| Compound | Space group | Case | Functional | Remark | Result |
|---|---|---|---|---|---|
| HgBiAs | P3m1 | (11-20)-oriented surface, 10.2 Å film | r2SCAN meta-GGA | - | valence band maximum below the vacuum level 4.47 eV |
| ZrMoS4 | P-3m1 | - | GFN1-xTB (tight binding) | doubtful: it relaxed to a cell whose proportions differ from the given one's by over 8% | near-Fermi-level density of states (DOS, window half-width ≈ 0.4 eV) 0.233 states/eV per atom |
| NaBC | P63/mmc | (11-20)-oriented surface, 7.0 Å film | HLE17 | - | CBM depth below vacuum 1.93 eV |
| Y5AuSe4 | I4/m | (100)-oriented surface, 9.0 Å film | HSE06 hybrid DFT | doubtful: it includes the strain energy of another functional's geometry | surface formation energy 0.97 J/m^2 |
| L21 TiCu2In | - | neutral Ti-on-Cu antisite defect, 32-atom cell, from the pure elements | DFT (PBEsol) | - | formation energy 0.77 eV |
| Pb3S2Br2 | C2/m | (110)-oriented surface, 8.0 Å film | MS-PBEl | - | calculated E_g (direct) 2.424 eV |
| ordered Ga0.2Al0.8As0.6Sb0.4 | I-4m2 | (100)-oriented surface, 4.2 Å film | HSE06 hybrid DFT | - | calculated band gap 1.98 eV |
| Pt5Ag6 | Cm | neutral missing Pt atom (next to 7 Ag and 5 Pt), 33-atom cell, Ag-rich | PET-OMat-S (machine-learned potential) | - | formation energy 1.21 eV |
| SrRuRhP2 | I-4m2 | - | DFT (PBEsol) | - | calculated band gap 0.00 eV |
| PtAuCuIn | I-4m2 | (100)-oriented surface, 4.0 Å film | HSE06 hybrid DFT | doubtful | near-Fermi-level density of states (DOS, window half-width ≈ 0.2 eV) 0.247 states/eV per atom |
| SnSeTe | C2/m | - | HSE06 hybrid DFT | - | near-Fermi-level density of states (DOS, window half-width ≈ 0.2 eV) 0.300 states/eV per atom |
| ScAuAgGa | - | (110) surface slab, about 9 Å thick, with Zn for the outermost Ag | r2SCAN meta-GGA | - | near-Fermi-level density of states (DOS, window half-width ≈ 0.2 eV) 0.433 states/eV per atom |
| K3GaH6 | Fm-3m | - | HSE06 hybrid DFT | - | formation energy -0.11 eV per atom |
| La2Al2Se | R-3m | (10-11)-oriented surface, 14.9 Å film | DFT (PBEsol) | - | workfunction 2.78 eV |
| AgSn5Sb4 | I4/mmm | (100)-oriented surface, 12.0 Å film | HISS | doubtful | workfunction 4.66 eV |
| NbRuCu4 | F-43m | - | PET-OMAD-S (machine-learned potential) | - | bulk modulus B_0 199 GPa |